First-principles data

Within LAK on r2SCAN geometries, an In atom (neighbours O at 2.08, 2.11, 2.17, 2.18, 2.33 and 2.51 Å; nearest metal Ga at 3.18 Å; 3.87 Å from the defect) at interstitial H (charge 0; as H on metal; nearest metals Zn at 1.7 Å, Zn at 1.8 Å, Ga at 2.9 Å, Zn at 3.4 Å and Zn at 3.5 Å) in non-crystalline InGaZnO4 formed by cooling at 3 kelvin per picosecond (remark: a learned potential made the glass; the isotropic part lacks core polarization; this form is never the stable one in HSE06) is found to have a ¹¹⁵In hyperfine tensor average (Axx + Ayy + Azz)/3 of -94.0 MHz, an A_min(¹¹⁵In) (hyperfine principal value of smallest magnitude) of -93.1 MHz, a ¹¹⁵In hyperfine interaction along the principal axis of second-strongest coupling of -94.0 MHz and a ¹¹⁵In hyperfine coupling tensor principal component (largest in magnitude) of -94.9 MHz.